Calculated properties

hexagonal InGaO₃(0001) deposited on hexagonal ZnO(0001)A | r2SCAN+rVV10 | work of separation W_sep 1.98 J/m^2 | shortest interatomic distance across the interface 1.90 Å | interface dipole 0.773 eV
Pm-3m LaZn(110) on C2/m Nb6C5(11-1) | r2SCAN+rVV10 | work of separation W_sep 3.23 J/m^2 | shortest interatomic distance across the interface 2.03 Å | Φ(LaZn) − Φ(Nb₆C₅) -1.25 eV
Ta on InAlP2(001) | r2SCAN | interface energy per unit area 0.157 J/m^2
rutile-type RuO₂(110) deposited on face-centered cubic Au(100) | r2SCAN+rVV10 | work of separation W_sep 1.38 J/m^2 | shortest interatomic distance across the interface 2.05 Å | Φ(RuO₂) − Φ(Au) 0.388 eV
cubic LiCl(100) deposited on monoclinic InNbO₄(110), fit 2 | r2SCAN+rVV10 | work of separation W_sep 0.632 J/m^2 | shortest interatomic distance across the interface 1.88 Å | interface dipole 0.670 eV
Hf₃Ge₂/Ge(110) interface | r2SCAN with HSE06 band edges | Schottky barrier Φ_n 0.399 eV | Schottky barrier Φ_p 0.254 eV
α-Al(111) deposited on monoclinic Ta₆S(001) | r2SCAN+rVV10 | work of separation W_sep 4.14 J/m^2 | shortest interatomic distance across the interface 2.57 Å | Φ(Al) − Φ(Ta₆S) 0.471 eV
Cu₃Au(111)–polar orthorhombic hafnia-type ZrO₂(100) interface | r2SCAN+rVV10 (remark: this method failed a lab check: a work of adhesion's change between two substrates) | work of separation W_sep 0.740 J/m^2 | work of adhesion (capped at twice the metal surface energy) 0.741 J/m^2 | Young's contact angle 123 degrees